Calculated properties

Q: What does PBEsol+SOC give for MgLa₂TlN (space group P4/mmm, no. 123)?
A: The DOS near EF (about ±0.2 eV) is 0.389 states/eV per atom.

Task: estimate the LDA+U result for MnO (space group Cmc2₁, no. 36).
Answer: net spin moment 0.00 Bohr magnetons per atom

Task: estimate the PET-OMAD-S (machine-learned potential) result for CuRh₃ (space group I4/mmm, no. 139).
Answer: average volume per atom 13.0 A^3/atom

Q: What does revM06 give for Ga₂GeSe (space group I4̄2d, no. 122) (pressure: 4 GPa)?
A: The calculated E_gap is 2.98 eV.

Task: estimate the HSE06 result for In3AlN3Sb (space group Pmm2).
Answer: formation energy per atom 0.08 eV per atom

Task: estimate the DD-RSH-CAM result for Hf2GeN4 (space group I-42d) (-2.4% uniaxial strain along [001]).
Answer: calculated E_gap 3.05 eV

Task: estimate the PBEsol result for La₂AgC (space group R3̄m, no. 166) (constrained to the Y₂AgC lattice).
Answer: DOS near EF (about ±0.2 eV) 0.651 states/eV per atom, Fermi velocity averaged over the Fermi surface 3.416 10⁵ m/s, Drude ħω_p (rms average over x, y and z) 3.589 eV, intraband plasma energy for polarisation parallel to the basal plane 4.109 eV, c-axis Drude plasma frequency 2.209 eV and directionally averaged resistivity–mean free path product 16.15 10⁻¹⁶ Ω m²

Q: What does MACE-MPA-0 (machine-learned potential) give for Ti₈LiPtCu₂ (space group C2/m, no. 12)?
A: The compression modulus is 128 GPa.

Task: estimate the HSE06 result for Ti₂GaN (space group R3m, no. 160).
Answer: DOS near EF (about ±0.2 eV) 0.325 states/eV per atom and Fermi velocity averaged over the Fermi surface 4.650 10⁵ m/s

Q: What does r2SCAN+D3(BJ) give for MgHfO₃ (space group C2/m, no. 12)?
A: The formation energy per atom is -3.27 eV per atom.

Q: What does r2SCAN give for Sr₂WAlO₆ (space group Fm3̄m, no. 225)?
A: The formation energy per atom is -2.99 eV per atom.

Q: What does PBEsol give for Mg3VRh4 (space group R-3m)?
A: The elastic stiffness coefficient c33 is 276.9 GPa, the elastic stiffness coefficient c44 is 70.51 GPa, the νH is 0.291, the longitudinal wave velocity of the polycrystalline aggregate is 5.711 km s⁻¹, the polycrystalline shear wave velocity is 3.103 km s⁻¹ and the Debye temperature derived from elastic moduli is 426.0 K.